Calculated properties

We ran r²SCAN on an iron-on-copper substitution (Fe_Cu) in stannite-type SnCdCu2Te4 (substitution level 1/8) and found that its net spin moment of the cell is 3.074 μB and its largest spin moment on one atom is 3.015 μB. We ran r²SCAN+D3(BJ) on the neutral strontium vacancy (V_Sr) (10-fold site) in Sr2B2S5 (space group P1, #1) (36 atoms per supercell) and found that its net spin moment of the cell is 0.000 μB and its largest spin moment on one atom is 0.255 μB. We ran TASK on F substituting for O (site 3 of 3) in Mg3Pb3P2TeO14 (space group P321) (1 in 28) and found that its net spin moment of the cell is 0.998 μB and its largest spin moment on one atom is 0.241 μB. When a manganese-on-magnesium substitution (Mn_Mg) in γ-Mg2SiO4 (substitution level 1/16) is calculated with PBEsol, the net spin moment of the cell is 5 μB and the largest spin moment on one atom is 4.199 μB. We ran r²SCAN+D3(BJ)-ATM on the neutral arsenic vacancy (V_As) (site 1 of 4) in Al3As2Sb (space group Pm, #6) (48 atoms per supercell) (remark: doubtful) and found that its net spin moment of the cell is 0.500 μB and its largest spin moment on one atom is 0.064 μB. When a zirconium-on-silver substitution (Zr_Ag) in chalcopyrite InAgS2 (substitution level 1/10) is calculated with PBEsol (remark: doubtful: the moment doesn't fit the electron count, so bands are partly filled on this k-mesh), the net spin moment of the cell is 2.023 μB and the largest spin moment on one atom is 0.677 μB. When the neutral cerium vacancy (V_Ce) (18-fold site) in Pt4CeB (space group P6/mmm, #191) (36 atoms per supercell) is calculated with PBEsol, the net spin moment of the cell is 2.399 μB and the largest spin moment on one atom is 0.465 μB. We ran HSE06 on the neutral palladium vacancy (V_Pd) (site 4 of 5) in GaPd14Mn (space group P4/mmm, #123) (32 atoms per supercell) (remark: doubtful) and found that its net spin moment of the cell is 15.97 μB. We ran mBEEF on the neutral aluminum vacancy (V_Al) in AlMn4Hf (space group F-43m, #216) (24 atoms per supercell) (remark: doubtful) and found that its net spin moment of the cell is 11.54 μB and its largest spin moment on one atom is 0.923 μB. We ran MGGAC on a tellurium-on-silver substitution (Te_Ag) in AgBC4N4 (space group P-43m, #215) (substitution level 1/4) and found that its net spin moment of the cell is 0.988 μB and its largest spin moment on one atom is 0.493 μB. We ran PBEsol on neutral interstitial barium (Ba_i) in Au2SrBa4O8 (space group I4/mmm, #139) (30 atoms per supercell) (remark: doubtful: the moment doesn't fit the electron count, so bands are partly filled on this k-mesh) and found that its net spin moment of the cell is 1.778 μB and its largest spin moment on one atom is 0.346 μB. We ran PBEsol on a sulfur-on-chlorine substitution (S_Cl) in CaCs2Cl2I2 (space group I4/mmm, #139) (substitution level 1/10) and found that its net spin moment of the cell is 1 μB and its largest spin moment on one atom is 0.577 μB. When a neutral Co vacancy in Na2AuCoO4 (space group Amm2) (32-atom cell) is calculated with PBEsol (remark: not the ground state), the net spin moment of the cell is 7 μB and the largest spin moment on one atom is 1.703 μB. When a rhenium-on-niobium substitution (Re_Nb) in wolframite NbInO4 (substitution level 1/4) is calculated with mTASK, the net spin moment of the cell is 2 μB and the largest spin moment on one atom is 1.796 μB. We ran r²SCAN on the neutral germanium vacancy (V_Ge) (site 2 of 3) in BaSi2-type SrGe2 (24 atoms per supercell) and found that its net spin moment of the cell is 2 μB and its largest spin moment on one atom is 0.168 μB. When a titanium-on-vanadium substitution (Ti_V) in VK3O8 (space group I-42m, #121) (substitution level 1/4) is calculated with N12, the net spin moment of the cell is 1 μB and the largest spin moment on one atom is 0.127 μB.